First-principles data

gaseous GeCl3(SMe), name: trichloro(methanethiolato)germane
functional: ωB97X-D3(BJ)
Hirshfeld charge on the Ge atom: 0.39 e
least positive Hirshfeld charge on one Cl atom: -0.13 e
most positive Hirshfeld charge on one Cl atom: -0.12 e
Hirshfeld charge on the methanethiolato ligand: -0.01 e

gas-phase ion-pair formation e⁻ + GeH3(SMe) → GeH2(SMe)⁺ + H⁻ + e⁻
functional: CCSD(T)//ωB97X-D3(BJ)
remark: not checked against measurements
thermochemical threshold energy at 0 K: 9.74 eV

loss of one I atom from adsorbed TiI₃ to the surface, forming TiI₂* and I*, on Si-terminated TiSi₂ (C54) (111)
functional: rev-vdW-DF2
Ti-I distance in the transition state (breaking bond): 3.91 Å
magnitude of the transition state's imaginary frequency (rigid slab): 9 cm-1
net Bader charge on the adsorbate in the transition state: -0.08 e
zero-point correction to the forward barrier: 0.00 eV

β-SiC, Er dopant on a C site
functional: HSE06 hybrid DFT
remark: a charge may not be stable; not checked against measurements
highest stable charge: 4 e

polar orthorhombic (Pca21) ZrO2 with Sr on 6.25% of the cation sites and compensating vacancies on 3.12% of the O sites, with the dopants filling adjacent cation planes in turn, normal to the polar phase's b axis, stress-free, Zr30Sr2O62 cell, lowest unconstrained path found for polarization reversal in 32 formula units
functional: r2SCAN+rVV10
volume per cation site (at the transition state): 34.20 Å³
calculated band gap (at the transition state): 3.95 eV

the aqueous cleavage of the Si-H bond of Si(BH3⁻)(SiH3)(OH)-H (a cluster model of silicon with boron) by HF, 3 further explicit waters, etchant at 1 mol/L, an alternative to the lowest path found, dissociative path
functional: LC-ωPBE-D3(BJ)/SMD//B3LYP-D4
remark: this method missed its lab check; rough, as a constrained structure stands in for a saddle
Gibbs energy barrier at 25 °C (largest rise from the reactants or any minimum reached first): 121.1 kJ/mol

low-density amorphous InGaZnO₄ (5.53 g/cm³), Zn atom (with a share of the trapped electrons; neighbours O at 1.98, 2.20 and 2.23 Å; nearest metal Ga at 2.42 Å; 1.77 Å from the defect) at an O vacancy (charge 0; the missing O was bonded to 1 Ga and 2 Zn; nearest metals Ga at 1.4 Å, Zn at 1.8 Å, Ga at 2.9 Å, Zn at 3.1 Å and Ga at 3.8 Å)
functional: r2SCAN meta-GGA
remark: a learned potential made the glass
gain of s electrons in the atom's sphere (relative to the same atom without the defect): 0.10

AlN(0001) with every outermost Al atom capped, 75% by NH₂ and 25% by NH₃, reaction N-H* + hexyne → N-(hexyne·H)* (hexyne = 3-hexyne), 1.00 nm² cell, gas at 10 Pa
functional: transition-state theory on rev-vdW-DF2//r2SCAN+rVV10
remark: this method missed its lab check on sticking probabilities; a higher saddle may lie on the way; a lower path may exist; the polar slab has an unscreened field
Arrhenius activation energy of the reaction from the adsorbed state (250 °C): 1.76 eV
log10 of the rate constant of the reaction from the adsorbed state in s⁻¹ (250 °C): -5.7
log10 of the reverse rate constant in s⁻¹ (250 °C): -2.3
log10 of the forward rate per site in s⁻¹, ignoring the reverse reaction (250 °C): -14.5

reaction AlHF₂(g) + e⁻ → AlHF⁺(g) + F(g) + 2e⁻
functional: CCSD(T)//ωB97X-D3(BJ)
remark: not checked against measurements
thermochemical threshold energy at 0 K: 14.54 eV

zinc-blende GeSi (space group F-43m), Ta on Si's site, ordered model, charge +1, Ta relaxed off the site, like an interstitial beside a vacancy
functional: DFT (PBEsol)
remark: from a small supercell, whose images affect the defect strongly; the force constants are rough
stretching force constant between Ta and Si (the nearest Si among the neighbors of Ta and of its starting site): 8.6 eV/Å²
stretching force constant between Ta and Si (the 2nd to 3rd nearest Si among the neighbors of Ta and of its starting site): 6.2 eV/Å²
stretching force constant between Ta and Ge (the 2 nearest Ge among the neighbors of Ta and of its starting site): 5.7 eV/Å²
stretching force constant between Ta and Ge (the 3rd nearest Ge among the neighbors of Ta and of its starting site): 5.7 eV/Å²
stretching force constant between Ta and Ge (the 4th to 6th nearest Ge among the neighbors of Ta and of its starting site): 2.0 eV/Å²
stretching force constant between Ta and Ge (the 7th nearest Ge among the neighbors of Ta and of its starting site): 0.4 eV/Å²

gas-phase reaction Mo(NMe2)4 + SiH4 → MoH(NMe2)3 + SiH3(NMe2)
functional: ωB97M-V//PBE0-D3(BJ)
remark: not checked against measurements; a ground state's spin is unsure
reaction enthalpy at 298 K: 39.4 kJ/mol
Gibbs energy of reaction at 298 K and 1 bar: 16 kJ/mol
Gibbs energy of reaction at 500 K and 1 bar: 0.0 kJ/mol
Gibbs energy of reaction at 700 K and 1 bar: -16 kJ/mol

SiMe3F adsorbed on fluorinated monoclinic HfO2(-111), with 18.3 F per nm², coverage 0.76 per nm², intact
functional: r2SCAN+rVV10
remark: the surface is metastable, as it has a lower form; a bond of the surface opens
deformation energy of the surface: 0.46 eV
deformation energy of the adsorbate: 0.15 eV
interaction energy of the deformed adsorbate and surface: -1.74 eV
nonlocal dispersion term of the adsorption energy: -0.40 eV

gas-phase reaction ZnMe(OSiH3) → Zn(OSiH3) + Me
functional: a collision-limit estimate on ωB97M-V//PBE0-D3(BJ)
remark: not checked against measurements
log10 of an upper bound on the high-pressure rate constant in s⁻¹ (200 °C): -18.2
log10 of an upper bound on the high-pressure rate constant in s⁻¹ (300 °C): -11.9
log10 of an upper bound on the high-pressure rate constant in s⁻¹ (400 °C): -7.5

gaseous AlOBr, name: bromooxoaluminium
functional: binary-encounter-Bethe (BEB) theory on Hartree-Fock orbitals with an ωB97M-V threshold
remark: not checked against measurements
total electron-impact ionization cross section at 10 eV: 0.00339 Å²
total electron-impact ionization cross section at 12 eV: 0.408 Å²
total electron-impact ionization cross section at 15 eV: 1.47 Å²
total electron-impact ionization cross section at 20 eV: 3.54 Å²
total electron-impact ionization cross section at 30 eV: 6.06 Å²
total electron-impact ionization cross section at 50 eV: 7.97 Å²

B1 TiC, F dopant on a C site
functional: DFT (PBEsol)
remark: not checked against measurements
isotropic principal value of the elastic dipole (positive if it expands the crystal): 5.1 eV

bare C54-TiSi₂(001) vs. a-SiO₂ (4.1 OH/nm²), initial uptake of HfCl4 after the inhibitor trimethoxy(propyl)silane (100 Pa; a full layer wherever it stays), precursor at 10 Pa
functional: transition-state theory on r2SCAN+rVV10 (no better than guessing on published processes)
remark: this method missed its lab check on sticking probabilities; first steps on ideal surfaces, not a film's selectivity; one patch of a glass that a learned potential made; the slab has a lower form; this approach missed its lab check on selectivity; uptake on TiSi2(001) is rough
log10 of the uptake rate on TiSi2(001) over that on SiO2 (150 °C): 0.0
log10 of the uptake rate on TiSi2(001) over that on SiO2 (250 °C): 0.0
log10 of the uptake rate on TiSi2(001) over that on SiO2 (350 °C): 0.0

tetragonal (P42/nmc) ZrO₂ co-doped with 12.5 at.% La and 12.5 at.% Nb (cation basis), stress-free, one quasi-random Zr24La4Nb4O64 cell
functional: r2SCAN+rVV10
remark: not checked against measurements; the tetragonal cell is distorted, and is tetragonal only on average
Hill bulk modulus: 188 GPa
Hill shear modulus: 55 GPa

gaseous Cu4(C3F5O2)4 in the saturated vapor over solid Cu4(C3F5O2)4 (C3F5O2 has SMILES O=C([O-])C(F)(F)C(F)(F)F), molecular crystal, space group P-1, 2 formula units per primitive cell, an ordered model of a disordered crystal
functional: r2SCAN+rVV10//rev-vdW-DF2
remark: the same calculation in rev-vdW-DF2 missed its lab check on differences between like compounds; melting and decomposition are ignored; the crystal's bond lengths may be wrong, to judge by measurements; a very soft mode may overstate the entropy and pressure
mole fraction (at the temperature where the vapor pressure is 1 Torr): 1

LaF₃(0001) facet, reaction La* + 3 F* + Hacnac(g) → La vacancy + LaF2(acnac)(g) + HF(g) (acnac = 4-iminopent-2-en-2-olate) at a top La atom (originally bonded to 9 F), 1.33 nm² cell
functional: RPBE//r2SCAN+rVV10
remark: r2SCAN+rVV10 missed its lab check on which materials etch
overall reaction energy per atom removed: 3.22 eV

clean W(110) compared with amorphous SiO₂ with an OH density of 4.1 nm⁻², initial uptake of WCl5 after the inhibitor (dimethylamino)trimethylsilane (100 Pa; a full layer wherever it stays), precursor at 10 Pa
functional: transition-state theory on r2SCAN+rVV10 (no better than guessing on published processes)
remark: this method missed its lab check on sticking probabilities; first steps on ideal surfaces, not a film's selectivity; one patch of a glass that a learned potential made; the slab has a lower form; this approach missed its lab check on selectivity; uptake on W(110) may be too high
log10 of the uptake rate on W(110) over that on SiO2 (250 °C): 18.3

SiH2(NHtBu)2 adsorbed on Ru(0001), with a full layer of H in fcc hollows, coverage 0.63 per nm², intact
functional: rev-vdW-DF2
remark: at best metastable, as a reacted form is lower in r2SCAN+rVV10
shortest bond from adsorbate H to surface Ru: 1.67 Å

cubic BAs (space group F-43m), vacancy of B, net spin 1 μB at charge -2 and 0 μB at charge -3
functional: r2SCAN meta-GGA
mass-weighted displacement ΔQ between the charge states (-2/-3): 1.20 amu^½ Å
largest displacement of an atom between the charge states (-2/-3): 0.05 Å

single Mo atom on suspended 1H-MoS₂ monolayer with a nearest opposite-face pair of S vacancies at 4% biaxial tension, where it lands
functional: r2SCAN+rVV10
Bader charge of Mo: 0.20 e
Hirshfeld moment of Mo: 0.25 μB
net spin moment: 2 μB
shortest Mo-Mo distance: 2.44 Å

amorphous WO3 with 4.1 OH per nm² (a model of tungsten's native oxide), reaction O-H* + HfCp2Me2 → O-Hf(C5H5)2Me* + CH4 (HfCp2Me2 = bis(cyclopentadienyl)dimethylhafnium), 1.46 nm² cell, gas at 10 Pa
functional: transition-state theory on r2SCAN+rVV10
remark: this method missed its lab check on sticking probabilities; a lower path may exist; one patch of a glass that a learned potential made
log10 of the net rate per site in s⁻¹, ignoring competing reactions (150 °C): 4.1
log10 of the net rate per site in s⁻¹, ignoring competing reactions (250 °C): 4.1
log10 of the net rate per site in s⁻¹, ignoring competing reactions (350 °C): 3.9
log10 of the net rate per site in s⁻¹, ignoring competing reactions (450 °C): 3.4

CuAu-I ordered InGaAs₂ (space group P4̄m2), Ga-site vacancy, an ordered alloy, in its lowest form at each charge
functional: r2SCAN meta-GGA
remark: one charge would lose its carrier to a band; not checked against measurements
transition level above valence band (-2/-3): 0.38 eV
pressure coefficient of the transition level's height above the valence band (-2/-3): 5 meV/GPa
pressure coefficient of the transition level's depth below the conduction band (-2/-3): 91 meV/GPa

the gas-phase dissociative electron attachment e⁻ + BrCN → CN⁻ + Br, parent molecule: cyanogen bromide
functional: B2GP-PLYP-D3(BJ)//ωB97X-D3(BJ)
remark: not checked against measurements
thermochemical threshold energy at 0 K: -0.11 eV

m-ZrO₂, Cl dopant on an O site, charge 0, spin 1/2, on the O site with 3 Zr at a mean 2.09 Å, about C1 symmetry, nucleus: Zr with 7 O at 2.06 to 2.30 Å, 5.58 Å from the atom with the most spin
functional: PBEsol on HSE06 geometries
remark: not checked against measurements
quadrupole coupling eQVzz/h of ⁹¹Zr: -25.1 MHz

gaseous SiMe2(NEt2), name: (diethylamido)dimethylsilicon
functional: ωB97M-V without VV10//ωB97X-D3(BJ)
dipole moment: 1.10 D

Ba-substituted Pbca ZrO₂ (antipolar orthorhombic), Ba/(all cations) = 3.12%, compensating O vacancy site fraction = 1.56%, clamped to the polar phase's (111) plane at -3% biaxial strain, in its own lowest orientation, one quasi-random Zr31BaO63 cell
functional: HSE06 on r2SCAN+rVV10 geometries
remark: not checked against measurements
energy relative to the polar Pca21 film: -29.0 meV per formula unit

gaseous PtO, name: platinum monoxide
functional: ωB97M-V//ωB97X-D3(BJ)
remark: not checked against measurements; includes a large, rough spin-orbit shift
vertical electron affinity: 2.09 eV
adiabatic electron affinity: 2.10 eV
anion vertical detachment energy: 2.17 eV

amorphous InGaZnO_x (In/Ga/Zn molar ratio 4/1/1), In atom (bonded to 4 O; to 6 O without the defect; 2.98 Å from the defect) at an O vacancy holding two H (charge 0; as two H on metals; the missing O was bonded to 3 In and 1 Zn; nearest metals In at 2.1 Å, In at 2.1 Å, In at 2.1 Å, In at 3.3 Å and In at 3.8 Å)
functional: LAK on r2SCAN geometries
remark: such values missed their lab check, which had only other elements; a learned potential made the glass; includes a lasting rearrangement of the glass; the sign means little, as η is near 1
quadrupole coupling C_Q of ¹¹⁵In: -295 MHz

Ge-I, Ge self-interstitial, at the measured lattice, charge +1, spin 1/2, about Cs symmetry, nucleus: Ge with 4 Ge at 2.41 to 2.44 Å, 7.33 Å from the atom with the most spin
functional: PBEsol on HSE06 geometries
remark: this charge is never the stable one; the isotropic part lacks core polarization
isotropic ⁷³Ge hyperfine coupling a: -7.75 MHz
axial ⁷³Ge hyperfine coupling b (A∥ = a + 2b): -1.14 MHz